{"formula": "Hf2Mn3Si", "sg": "P63/mmc", "case": "(11-20) surface", "xc": "r2SCAN meta-GGA", "work function [eV]": 3.90}
{"formula": "CsFeSiO4", "sg": "Pmc21", "xc": "r2SCAN meta-GGA", "net moment [μB per atom]": 0.00}
{"formula": "Be7Zn7Se10S4", "sg": "P3", "xc": "r2SCAN meta-GGA", "volume [Å³ per atom]": 18.9}
{"formula": "Pb2Mo2O15P4", "sg": "P-1", "xc": "derived from the RPA on the spins' coupling (on r2SCAN+U's orbitals)", "lead of the best antiparallel order over parallel spins by the RPA [meV per magnetic atom]": 139}
{"formula": "BiMoNb5Sb", "sg": "Pmm2", "case": "(001) surface", "xc": "r2SCAN meta-GGA", "surface energy [J/m²]": 1.99}
{"formula": "U4Co3Ni", "sg": "P-4m2", "case": "(113) surface", "xc": "r2SCAN meta-GGA", "surface energy [J/m²]": 2.14}
{"formula": "MnFe2N3", "sg": "Imm2", "xc": "r2SCAN meta-GGA", "bulk modulus [GPa]": 159}
{"formula": "Zn3Pd4Co", "sg": "I4/mmm", "xc": "r2SCAN meta-GGA", "shear modulus [GPa]": 56, "Young's modulus [GPa]": 152}